KPdPaS$_{3}$ in Cmcm, orthorhombic / r²SCAN / average electron effective mass: 9.70 m_e
SrIrGeSi$_{2}$ in I4mm, tetragonal / r²SCAN / electric field gradient V$_{zz}$ at Sr: 1.20 ×10²¹ V/m² / η$_{Q}$(Sr): 0.00 / Sr NQCC (absolute value): 8.84 MHz / Sr NQR frequency ν$_{NQR}$ (highest line): 1.47 MHz / electric field gradient V$_{zz}$ at Ge: -8.36 ×10²¹ V/m² / η$_{Q}$(Ge): 0.00
Ca$_{2}$InBiN in P4/mmm, tetragonal / r²SCAN / In NQCC (absolute value): 293 MHz / In NQR frequency ν$_{NQR}$ (highest line): 48.8 MHz / electric field gradient V$_{zz}$ at Bi: -39.2 ×10²¹ V/m² / η$_{Q}$(Bi): 0.00 / Bi NQCC (absolute value): 400 MHz / Bi NQR frequency ν$_{NQR}$ (highest line): 66.7 MHz
NiRh$_{3}$Al$_{4}$ in P4/mmm, tetragonal / r²SCAN / average Bader volume of Ni: 17.3 Å^3 / average Bader volume of Rh: 21.5 Å^3 / average Bader volume of Al: 5.3 Å^3
Ti$_{5}$Si$_{3}$ in I4/mcm, tetragonal / r²SCAN / magnetic moment per atom: 0.00 μ_B/atom
Ba$_{4}$In$_{2}$P in I4/mmm, tetragonal / r²SCAN / ħω_p: 2.99 eV / RMS Fermi velocity: 4.86 ×10⁵ m/s / resistivity–mean free path product (ρλ): 30.9 ×10⁻¹⁶ Ω m² / minimum plasma energy ħω_p: 1.59 eV / maximum plasma frequency: 3.48 eV / resistivity–mean free path product along the best axis: 23.3 ×10⁻¹⁶ Ω m²
KNaZrS3 in C2/c / r2SCAN+rVV10 / electron DOS effective mass: 2.2 m_e / effective conduction band density of states (300 K): 7.9e+19 cm⁻³ / energy separation to the next conduction band: 0.50 eV / effective hole mass: 1.3 m_e / m*$_{DOS}$,h: 1.3 m_e / effective valence band density of states (300 K): 3.8e+19 cm⁻³
WMo$_{3}$ in Cmmm, orthorhombic / r²SCAN / bulk modulus B: 284 GPa
La$_{3}$AcZr$_{4}$O$_{14}$ in R$\bar{3}$m, rhombohedral / r²SCAN / electron DOS effective mass: 1.1 m_e / effective conduction band density of states (300 K): 3e+19 cm⁻³ / energy separation to the next conduction band: 0.42 eV / effective hole mass: 1.9 m_e / m*$_{DOS}$,h: 3.6 m_e / effective valence band density of states (300 K): 1.7e+20 cm⁻³
Ag4ICl3 in I-42m / r2SCAN+rVV10 / average Bader volume of Ag: 24.2 Å^3 / average Bader volume of I: 42.7 Å^3 / average Bader volume of Cl: 28.3 Å^3
C$_{20}$H$_{24}$As$_{2}$Cl$_{2}$O$_{4}$S$_{4}$ in P$\bar{1}$, triclinic / r2SCAN+rVV10 / electric field gradient V$_{zz}$ at As: -21.1 ×10²¹ V/m² / η$_{Q}$(As): 0.93 / As NQCC (absolute value): 159 MHz / As NQR frequency ν$_{NQR}$ (highest line): 90.3 MHz / electric field gradient V$_{zz}$ at Cl: 21.4 ×10²¹ V/m² / η$_{Q}$(Cl): 0.06
ZnAu$_{2}$(CN)$_{8}$·8H$_{2}$O in P$\bar{1}$, triclinic / r2SCAN+rVV10 / elastic modulus c$_{45}$: -2.2 GPa / elastic modulus c$_{46}$: -0.3 GPa / elastic modulus c$_{56}$: 0.1 GPa
BaNiCuGe$_{2}$ in I$\bar{4}$m2, tetragonal / r²SCAN / electric field gradient V$_{zz}$ at Ba: -5.47 ×10²¹ V/m² / η$_{Q}$(Ba): 0.00 / Ba NQCC (absolute value): 31.2 MHz / Ba NQR frequency ν$_{NQR}$ (highest line): 15.6 MHz / electric field gradient V$_{zz}$ at Ni: 0.58 ×10²¹ V/m² / η$_{Q}$(Ni): 0.00
LaYPTe in R3m, rhombohedral / r2SCAN+rVV10 / average Bader volume of La: 23.0 Å^3 / average Bader volume of Y: 17.2 Å^3 / average Bader volume of P: 32.0 Å^3 / average Bader volume of Te: 40.8 Å^3
Zr$_{2}$Co$_{3}$Cu$_{4}$ in Fmmm, orthorhombic / r²SCAN / electronic DOS at the Fermi energy: 0.56 per eV per atom
CoRhIr2 in I-4m2 / r²SCAN / elastic modulus c$_{11}$: 441 GPa / elastic modulus c$_{12}$: 221 GPa / elastic modulus c$_{13}$: 216 GPa / elastic modulus c$_{33}$: 489 GPa / elastic modulus c$_{44}$: 219 GPa / elastic modulus c$_{66}$: 192 GPa